polar orthorhombic (Pca21) HfO2 with Zr on 50% of the cation sites, with the dopants filling adjacent cation planes in turn, normal to the polar phase's c axis, stress-free, Hf16Zr16O64 cell | PBEsol | lattice constant a 5.242 angstrom | b-axis length 5.034 angstrom | cell parameter c 5.056 angstrom
tetragonal (P42/nmc) ZrO2:Al with Al at a cation-site fraction of 6.25% and compensating V_O at an O-site fraction of 1.56%, zero stress, one Zr30Al2O63 special quasirandom structure (SQS) | HSE06 (remark: not checked against measurements) | smallest of the three pseudocubic lattice parameters 5.060 angstrom | intermediate axis length of the pseudocubic unit cell 5.060 angstrom | largest pseudocubic lattice parameter 5.198 angstrom
amorphous In-Ga-Zn-O (In:Ga:Zn = 5:1:6), In atom (bonded to 5 O; 2.82 Å from the defect) at interstitial H (charge -1; as H on metal; nearest metals Zn at 1.7 Å, In at 2.0 Å, In at 2.8 Å, In at 3.0 Å and Zn at 3.1 Å) | r2SCAN (remark: such values missed their lab check, which had only other elements; a learned potential made the glass; usually not the lowest form at this charge) | ¹¹⁵In NQCC (C_Q) -150 MHz | electric-field-gradient (EFG) asymmetry η 0.56
the reaction RuO(cymene)* → Ru(cymene)* + O* on Ru(0001), cymene: p-cymene | harmonic transition-state theory on RPBE//rev-vdW-DF2 | base-10 logarithm of the forward reaction rate constant in s⁻¹ at 200 °C 11.6 | base-10 logarithm of the forward reaction rate constant in s⁻¹ at 300 °C 11.8 | base-10 logarithm of the forward reaction rate constant in s⁻¹ at 400 °C 12.0 | log10(k_rev/s⁻¹) at 300 °C, per site at unit coverages 6.9
amorphous InGaZnO4 with a surface OH density of 6.9 nm⁻², surface O atom (bonded to Ga and In, and to Al of the adsorbate; 0.4 Å below the adsorbate-free surface's top heavy atom) beside the adsorbed product of the step O-AlMe(OiPr)* + H2O → O-Al(OH)(OiPr)* + CH4 (earlier: AlMe2(OiPr) monomer binds at O-H and loses Me as CH4), adsorbed at a surface density of 0.86 × 10¹⁴ per cm² | r²SCAN on r²SCAN+rVV10 geometries (remark: one small patch, and a learned potential made the glass; the surface is metastable, as it has a lower form; the product may have lower forms) | ground-state q_Bader(O) -1.43 e | QTAIM charge of O in the presence of the core hole, including the hole's charge -0.85 e
dipolar dissociation (DD) channel e⁻ + SnI4 → I⁻ + [SnI3]⁺ + e⁻ (gas phase) | CCSD(T)//ωB97X-D3(BJ) (remark: not checked against measurements) | thermochemical onset at 0 K 6.94 eV
monoclinic (P21/c) Hf0.5Zr0.5O2 with Be on 3.12% of the cation sites and compensating vacancies on 1.56% of the O sites, clamped to the polar phase's (111) plane at -2% biaxial strain, in its own lowest orientation, one quasi-random Zr16Hf15BeO63 cell | PBEsol (remark: not checked against measurements; the monoclinic phase is strongly distorted) | smallest of the three pseudocubic lattice parameters 5.059 angstrom | intermediate axis length of the pseudocubic unit cell 5.129 angstrom | largest pseudocubic lattice parameter 5.316 angstrom
OH-terminated amorphous SiO2 (4.1 OH nm⁻²), reaction O-[C5H13O2Si]* + Mo(NtBu)2(NMe2)2 → O-Mo(NtBu)2(NMe2)* + [C5H13O2Si]NMe2 (Mo(NtBu)2(NMe2)2 = bis(tert-butylimido)bis(dimethylamido)molybdenum) at a full inhibitor layer of trimethoxy(propyl)silane (bound by Si(nPr)(OMe)3 + H* → SiC5H13O2* + CH4O; 2.8 per nm²), 1.45 nm² surface unit cell, gas-phase pressure of 10 Pa | transition-state theory on rev-vdW-DF2//r²SCAN+rVV10 (remark: not checked against measurements; from a constrained structure, not a true saddle; one patch of a glass that a learned potential made; the slab has a lower form; with estimated vibrations) | Arrhenius activation energy of the surface reaction starting from the adsorbed state at 250 °C 5.05 eV | log10(k/s⁻¹) from the adsorbed state at 250 °C -40.8 | log10 of the reactive sticking probability at 250 °C -54.9
isolated neutral He–Si atom pair, lowest-lying state found, classical elastic scattering, repulsive part of the interaction, vs. relative kinetic energy | scalar-relativistic CCSD(T) (remark: not checked against measurements) | momentum transfer cross-section σmt at a collision energy of 100 eV 1.11 Å² | momentum transfer cross-section σmt at a collision energy of 300 eV 0.485 Å² | momentum transfer cross-section σmt at a collision energy of 1000 eV 0.144 Å² | momentum transfer cross-section σmt at a collision energy of 3000 eV 0.0414 Å²
reaction SiCl* → Cl* + Si* on Mo/Si-terminated tetragonal MoSi2(110) | harmonic transition-state theory on rev-vdW-DF2 (remark: this method missed its lab check on barriers; an earlier saddle may be higher) | base-10 logarithm of the forward reaction rate constant in s⁻¹ at 200 °C 11.9 | base-10 logarithm of the forward reaction rate constant in s⁻¹ at 300 °C 12.0 | base-10 logarithm of the forward reaction rate constant in s⁻¹ at 400 °C 12.0 | log10(k_rev/s⁻¹) at 300 °C, per site at unit coverages 8.5
isolated neutral He–Rh atom pair, lowest-energy electronic state found | scalar-relativistic r²SCAN | E_HOMO at R = 0.7 Å -4.20 eV | E_HOMO at R = 0.8 Å -4.16 eV | E_HOMO at R = 0.9 Å -4.10 eV | E_HOMO at R = 1 Å -5.06 eV | E_HOMO at R = 1.1 Å -4.85 eV | E_HOMO at R = 1.2 Å -4.64 eV
Ta_Sc in Al3Sc(111) (Al/Sc-terminated, site depth 0.2 Å) | rev-vdW-DF2 (remark: this method missed its lab check on pure metals) | E_sub (Ta replacing Sc, solid Ta and Sc as references) 0.63 eV | segregation energy relative to the equivalent site 4.9 Å below the surface (negative if this site is favored) -0.35 eV
V_O in amorphous In-Ga-O (In:Ga = 1:5 at. ratio), sample #4, 180 atoms | HSE06 (remark: a learned potential made the glass; not checked against measurements; corrected for the glass's own relaxation) | long-range migration enthalpy Em from the ground-state site, q = +2 1.25 eV
Ti in place of one Ta atom 0.8 Å below the Si-terminated TaSi2(10-12) surface | r²SCAN+rVV10 on rescaled rev-vdW-DF2 geometries (remark: the same calculation in rev-vdW-DF2 missed its lab check on pure metals) | E_sub (Ti replacing Ta, solid Ti and Ta as references) -0.31 eV | segregation energy relative to the equivalent site 4.2 Å below the surface (negative if this site is favored) -0.13 eV
the gas-phase ion-pair formation e⁻ + AlHCl2 → AlHCl⁺ + Cl⁻ + e⁻ | PBE0-D3(BJ)//ωB97X-D3(BJ) (remark: not checked against measurements) | thermochemical onset at 0 K 8.94 eV
an intermediate of the gas-phase ligand exchange HfI4 + AlH(CH3)2 → HfHI3 + Al(CH3)2I, singlet, with both the old and the new bonds | r²SCAN-D4//ωB97X-D3(BJ) (remark: not checked against measurements) | H − H(separated reactants) at 298 K -94.5 kJ mol⁻¹